Computed values

DFT (r2SCAN) gives Y2Ag2Te3Se (Cm) a density of 6.221 g/cm³, a mean distance to the nearest neighbour of 2.842 Å, a lattice constant a of 9.787 Å, a lattice constant b of 10.25 Å, a lattice constant c of 4.553 Å and a β of the conventional cell of 90.64 °.